r2SCAN run on Cu2Al3 (P-3m1), interstitial O, having pushed one Cu off its site (remark: another form has nearly the same energy) finished: Ω_rel (supercell size: 180 sites) = 1.5 Å3, separation between the defect atom and its nearest Al neighbour = 1.89 Å, net atomic charge of the O defect atom from Bader analysis = -1.90 e
r2SCAN run on 4H-SiC (No. 186), silicon-site rhenium (Re_Si), ground-state configuration in each charge state (remark: not checked against measurements) finished: relaxation volume at charge -1, Fermi level at the top of the valence band = 7.3 Å3, relaxation volume (charge state -1, electron reservoir at the CBM) = 7.0 Å3, change in formation energy per unit tensile biaxial strain in the (001) plane for charge state -1 with the Fermi level at the valence band maximum = -168 meV/%, strain derivative of the defect formation energy under uniaxial tension along [100], charge state -1, Fermi level at the VBM = -67 meV/%